Ba2KSbO in P4/mmm, tetragonal by MACE-MPA-0+D3(BJ) (machine-learned potential) -> formation energy -1.58 eV atom⁻¹
Sn4Pt in Ccce, orthorhombic by rSCAN (remark: doubtful: it includes the strain energy of another functional's geometry) -> formation energy -0.23 eV atom⁻¹
Ni5Cr in Cmmm, orthorhombic by optB86b-vdW (remark: doubtful: it includes the strain energy of another functional's geometry) -> formation energy 0.00 eV atom⁻¹
ordered In0.8Ga0.2As0.8Sb0.2 in R3m, rhombohedral by r²SCAN -> formation energy -0.36 eV atom⁻¹
Mo3P in Pm-3n, cubic by PBEsol -> formation energy -0.24 eV atom⁻¹
CrTiNa2Se4 in P2/m, monoclinic by TM -> formation energy -1.04 eV atom⁻¹
WTaS2Se2 in P3m1, trigonal by r2SCAN+D3(BJ) -> formation energy -0.93 eV atom⁻¹
Al2GaMn in I4/mmm, tetragonal by LAK (remark: doubtful: it includes the strain energy of another functional's geometry) -> formation energy -0.11 eV atom⁻¹